Calculated properties

| Crystal | Theory | d(W-I) to the leaving ligand in the reactant [angstrom] | Wiberg-Mayer bond order to the leaving group (total) | Relaxed stretching force constant of the bond being broken [N/m] | Total Bader charge of the departing ligand in the reactant complex [e] | Electronic bond dissociation energy without fragment relaxation [kJ mol⁻¹] |
|---|---|---|---|---|---|---|
| gas-phase reaction WCl5I → WCl5 + I | PBE0-D3(BJ) | 2.664 | 1.04 | 143 | -0.25 | 213 |